Simulation summary

* monoclinic ordered Mg0.25Zn0.75O (Pm), neutral lithium at an interstitial site, 32-site supercell: GGA-PBEsol largest shift of a host atom 0.217 Å
* trigonal Si3C (P3m1), neutral hydrogen at an interstitial site, 36-site supercell: GGA-PBEsol (remark: doubtful: a reported test of magnetic order or of stability may not show what is said of it) largest shift of a host atom 1.076 Å